Calculated properties

With PBEsol on HSE06 geometries, we obtain for the point defect Os_Ti in rutile titanium dioxide (#136) (charge +2, spin 1, about C2h symmetry, nucleus: Ti with 6 O at 1.92 to 2.01 Å, 3.6 Å from the atom with the most spin, mean of 2 alike) (remark: hardly checked against measurements for such a metal) an A_iso(⁴⁷Ti) of -1.30 MHz and a dipolar hyperfine constant T for ⁴⁷Ti (A∥ = a_iso + 2T) of -0.26 MHz.
Calculations on the Ti_Si–N_i pair in 4H-silicon carbide (4H polytype, charge 0, spin 1/2, on the quasi-cubic site of Si, about Cs symmetry, nucleus: Ti with 1 N at 1.92 Å and 4 C at 2.01 to 2.06 Å, part of the defect, 1.92 Å from the atom with the most spin) with r2SCAN on HSE06 geometries (remark: transition-metal guests' couplings missed their lab check; in a test radical the isotropic part was over 25% off the all-electron value) yield an A_iso(⁴⁷Ti) of 4.08 MHz and a dipolar hyperfine constant T for ⁴⁷Ti (A∥ = a_iso + 2T) of 0.62 MHz.
Calculations on Ti on Y's site in cubic Y2O3 (Ia-3) (charge +2, spin 1/2, on the Y site with 6 O at a mean 2.28 Å, about C1 symmetry, nucleus: Ti with 5 O at 1.85 to 2.13 Å, part of the defect, 2.93 Å from the atom with the most spin) with DD-PBE0 on HSE06 geometries (remark: transition-metal guests' couplings missed their lab check) yield an A_iso(⁴⁷Ti) of 1.61 MHz and a dipolar hyperfine constant T for ⁴⁷Ti (A∥ = a_iso + 2T) of 0.19 MHz.
Calculations on the Si_N–Ti_Si pair in beta-silicon nitride (charge +3, spin 1, on the N site with 3 Si at a mean 1.74 Å, about Cs symmetry, nucleus: Ti with 6 N at 2.47 to 2.61 Å and 3 Si at 2.71 to 2.80 Å, part of the defect and with the most spin) with r2SCAN on HSE06 geometries (remark: transition-metal guests' couplings missed their lab check; much of the isotropic part may be the PAW potential's error; the orbital term is left out, and may be large; in a test radical the isotropic part was over 25% off the all-electron value) yield an A_iso(⁴⁷Ti) of -2.98 MHz.
With r2SCAN on HSE06 geometries, we obtain for the Al_Hf–Ti_Hf pair in ordered Hf0.5Zr0.5O2 (#7) (polar orthorhombic phase, Hf and Zr in alternate (001) planes, charge 0, spin 1/2, about C1 symmetry, nucleus: Ti with 7 O at 1.84 to 2.71 Å, part of the defect, 2.71 Å from the atom with the most spin) (remark: transition-metal guests' couplings missed their lab check; a lower, rearranged state exists; in a test radical the isotropic part was over 25% off the all-electron value) an A_iso(⁴⁷Ti) of 1.44 MHz and a dipolar hyperfine constant T for ⁴⁷Ti (A∥ = a_iso + 2T) of -0.06 MHz.
With DD-PBE0 on HSE06 geometries, we obtain for the point defect Hg_Ti in antiferrodistortive strontium titanate (charge -1, spin 1/2, about C1 symmetry, nucleus: Ti with 6 O at 1.86 to 2.03 Å, 3.95 Å from the atom with the most spin) (remark: this charge is never the stable one; some of the distortion may be the host's own) an A_iso(⁴⁷Ti) of -8.20 MHz, a dipolar hyperfine constant T for ⁴⁷Ti (A∥ = a_iso + 2T) of -1.64 MHz, a CQ(⁴⁷Ti) of -16.8 MHz and an atomic spin population (Voronoi partitioning) of 0.014 electrons.
Calculations on the B_Mg–Ti_Mg pair in magnesium oxide (charge 0, spin 3/2, about C1 symmetry, nucleus: Ti with 6 O at 2.08 to 2.26 Å, part of the defect and with the most spin) with r2SCAN on HSE06 geometries (remark: transition-metal guests' couplings missed their lab check; a state with opposed spins is lower; the ground state is unsure; much of the isotropic part may be the PAW potential's error; the orbital term is left out, and may be large; in a test radical the isotropic part was over 25% off the all-electron value) yield an A_iso(⁴⁷Ti) of 15.5 MHz.
With DD-PBE0 on HSE06 geometries, we obtain for the Ti_Al–H_i pair in aluminum nitride (charge -2, spin 1, about Cs symmetry, nucleus: Ti with 1 H at 1.76 Å and 4 N at 2.11 to 2.19 Å, part of the defect and with the most spin) (remark: transition-metal guests' couplings missed their lab check; much of the isotropic part may be the PAW potential's error; the orbital term is left out, and may be large) an A_iso(⁴⁷Ti) of 30.1 MHz.
Calculations on Ti on Hf's site in HfO2 (Pca21) (charge -1, spin 1/2, about C1 symmetry, nucleus: Ti with 7 O at 2.03 to 2.39 Å, part of the defect and with the most spin) with r2SCAN on HSE06 geometries (remark: transition-metal guests' couplings missed their lab check; much of the isotropic part may be the PAW potential's error; the electron may be partly the host's own; the orbital term is left out, and may be large; in a test radical the isotropic part was over 25% off the all-electron value) yield an A_iso(⁴⁷Ti) of 25.6 MHz.
Calculations on Ti on Hf's site next to a vacancy of Si in HfSiO4 (I41/amd) (charge -1, spin 1/2, about C2v symmetry, nucleus: Ti with 6 O at 1.75 to 2.37 Å, part of the defect, 3.43 Å from the atom with the most spin) with DD-PBE0 on HSE06 geometries (remark: transition-metal guests' couplings missed their lab check) yield an A_iso(⁴⁷Ti) of 0.01 MHz and a dipolar hyperfine constant T for ⁴⁷Ti (A∥ = a_iso + 2T) of -0.08 MHz.